Simulation summary

[r²SCAN+rVV10] stepped Rh(100) surface with a single Au adatom at a close-packed step (remark: the program warned about an electronic state; the slab's magnetism may be an artefact): energy at the step's foot relative to the terrace = -0.271 eV